Calculated properties

Formula  System  Method  Remark  Result
CHOH adsorbed on the Rh(111) surface with 1.9 preadsorbed Cp ligands per nm²  1.57 nm² of surface per periodic cell  RPBE//rev-vdW-DF2  the same calculation in rev-vdW-DF2 missed its lab check on clean surfaces  formation energy relative to CH4(g), H2O(g) and H2(g) 2.03 eV
SiHCl2 on the CO-modified Mo3Si(110) slab (silicon termination, initial CO surface density 3.0 per nm²)  1.35 nm² of surface per periodic cell  RPBE//rev-vdW-DF2  the same calculation in rev-vdW-DF2 missed its lab check on clean surfaces  formation energy relative to HCl(g), SiH4(g) and H2(g) -1.92 eV; shift in adsorption energy vs. the clean surface (positive if weaker) 0.10 eV
CH3CHCH adsorbate on Al/Cu-terminated η2-CuAl(001) slab (axes b < c < a)  -  rev-vdW-DF2  this method missed its lab check  E_form using CH4 gas and H2 gas as references 2.49 eV
near-interfacial H_i defect in an a-Y2O3/a-SiO2 stack  within amorphous Y2O3, 3.8 Å off interface 1, attached to 1 O in charge state q = +2, to 3 Y in charge state q = -1, electron chemical potential at the VBM of a-Y2O3, H2 molecules as reference  r2SCAN  one site in one model; its depth differs with its charge; not checked against measurements  E_f (q = -1) 2.21 eV
F on O's site in amorphous In-Ga-Zn oxide (In:Ga:Zn = 1:4:1)  at an O site originally bonded to Ga at 1.87 Å, Ga at 2.10 Å, In at 2.18 Å, Fermi level at the conduction band minimum, against ½F2 and ½O2  HSE06 (relaxed in HSE06)  a learned potential made the glass; not checked against measurements; one site in one model  E_f (q = +1) -1.56 eV
V_In near the Al2O3/In-terminated InP(001) interface  3.5 Å into the InP from interface 1, the upper cation-terminated (001) face of InP against Al2O3, at a site bonded to 4 P, Fermi level at the VBM of InP, against tetragonal In  HSE06  one site in one model; the defect moves or rebonds away from this site; a hybrid's energy for a metal is a doubtful reference; not checked against measurements  E_f (q = +1) 1.16 eV; E_f (q = 0) 2.52 eV
N on O's site near the interface of amorphous HfO2 on amorphous SiO2  1.3 Å into the amorphous HfO2 from interface 1, at a site bonded to 3 Hf, Fermi level at the VBM of amorphous HfO2, against N2 molecules and O2 molecules  HSE06  one site in one model; includes a wider rearrangement of the stack; an unsure charge correction; not checked against measurements  E_f (q = +3) -0.49 eV
interstitial O near the interface of amorphous Al2O3 on amorphous InGaZn4O7  0.3 Å into the amorphous Al2O3 from interface 2, bonded to 3 Al at charge 0, bonded to 3 Al at charge -2, Fermi level at the VBM of amorphous InGaZn4O7, against O2 molecules  r2SCAN  one site in one model; the defect moves or rebonds away from this site; not converged with the cell's size; not checked against measurements  E_f (q = -1) 1.26 eV; E_f (q = -2) 1.87 eV
NH2 adsorbed on Mo(321) precovered with 1.2 PhEt per nm²  1.67 nm² cell, PhEt: ethylbenzene  optB88-vdW//rev-vdW-DF2  the same calculation in rev-vdW-DF2 missed its lab check on clean surfaces  E_form using NH3 gas and H2 gas as references -1.71 eV
CHOH on Al/Cu-terminated θ-CuAl2(101)  -  RPBE//rev-vdW-DF2  the same calculation in rev-vdW-DF2 missed its lab check  formation energy relative to CH4(g), H2O(g) and H2(g) 2.50 eV
Ir(cyclo[CCHCHCHCH]) adsorbed on Si-terminated IrSi(011) (axes b < a < c) precovered with 15.3 Si per nm²  1.57 nm² of surface per periodic cell  rev-vdW-DF2  this method missed its lab check on clean surfaces; an adsorbed state may be short-lived; the layer is metastable  formation energy referenced to solid Ir and gas-phase CH4 and H2 4.51 eV; shift in adsorption energy vs. the clean surface (positive if weaker) -1.10 eV
oxygen vacancy (V_O) close to the interface between amorphous ZrO2 and amorphous SiO2  0.6 Å from interface 2 in a-ZrO2, coordinated by 1 Si and 2 Zr, E_F at the a-ZrO2 VBM, chemical potential referenced to O2 molecules  HSE06  one site in one model; includes a wider rearrangement of the stack; not checked against measurements  E_f (q = 0) 6.10 eV; E_f (q = -2) 15.80 eV